Calculated properties

[r2SCAN+rVV10] CdN₄Sn₂Zn (space group I-4, no. 82): net spin moment = 0.00 Bohr magnetons per atom
[HSE06] AgBaCuGeS₄ (space group I-4, no. 82): calculated smallest direct gap = 2.31 eV, calculated fundamental gap including spin–orbit effects = 1.98 eV, calculated density = 4.65 g/cm3, energy relative to competing phases = 15 meV atom⁻¹
[r²SCAN] Ti3GeN (space group Cmcm): net spin moment = 0.00 Bohr magnetons per atom
[r²SCAN] Al₁₇Gd₈N₃O₄₅Si₃Y₄ (space group P1, no. 1): calculated density = 5.52 g/cm3, energy relative to competing phases = 26 meV atom⁻¹, atomisation energy per atom = 6.70 eV per atom